Computed values

With GGA-PBEsol, we obtain for hexagonal W3Mn3Pt2 (P-6m2) (under biaxial strain of +1.5% in the (11-20) plane) a computed band gap of 0.0 eV. Calculations on orthorhombic Hf3ZrSe8 (Cmmm) with SevenNet-l3i5 (machine-learned potential) yield an energy of formation of -1.1 eV per atom. With DFT-LDA, we obtain for Y2AlSi2 (Immm) (+1.5% uniaxial strain along [010]) a density of states within about 0.2 eV of the Fermi level of 0.491 states/eV per atom. Calculations on trigonal trimagnesium diarsenide with GGA-PBE yield an energy of formation of -0.6 eV per atom. As measured, Mg3As2 (phase not stated) has a formation enthalpy of -88.8 kcal/mol (298 K). With GGA-PBE, we obtain for tetragonal In6AsSb5 (P-4m2) an energy of formation of -0.1 eV per atom. Calculations on ScCuCdAl (F-43m) with GGA-PBEsol yield a density of 6.108 g/cm³, a mean distance to the nearest neighbour of 2.797 Å, a lattice constant a of 6.460 Å and a mean distance from the Cu site to its 8 nearest neighbours of 2.797 Å. With GGA-PBEsol, we obtain for Fe4Se3Te (Pmm2) (-1% biaxial strain in the (001) plane) a lattice constant a of 3.762 Å, a lattice constant b of 4.859 Å, a lattice constant c of 6.644 Å, a density of 8.038 g/cm³, a mean distance to the nearest neighbour of 2.434 Å and a shortest distance from Fe to its first shell of neighbours of 2.367 Å. Calculations on SnCdSe2 (P4/mmm) (-2.4% uniaxial strain along [001]) with r²SCAN yield a lattice constant a of 4.155 Å, a lattice constant c of 5.699 Å, a density of 6.566 g/cm³, a mean distance to the nearest neighbour of 2.850 Å, a shortest distance from Se to its first shell of neighbours of 2.850 Å and a longest distance from Se to its first shell of neighbours of 2.938 Å.